First-principles data

crystal, space group, system, functional, remark, calculated Eg [eV]
InTe, -, "sheet, two layers, parallel, Te over Te", DFT-LDA, -, 1.23
Ag2CuAl, No. 123, -, DFT (PBEsol), -, 0.00
BaZnNF, No. 129, -, mBJ, -, 2.67
ZrTaSi2, No. 31, -, r2SCAN meta-GGA, -, 0.00
GeBi2SeTe3, -, "2D slab, bilayer, 0° twist, Te atop Se", DFT (PBEsol), -, 0.00
InSbSe2Te, -, "2D slab, 2L, θ = 180°, Te atop Se", RPBE+D3, doubtful: the gap is so narrow that the bands may be crossed or inverted, 0.09
palladium(II) chloride (PdCl2), No. 15, -, DFT (PBE), -, 0.56
BiSbSTe2, -, "2D slab, 2L, θ = 180°, Te atop Sb", PBE+D3, -, 0.56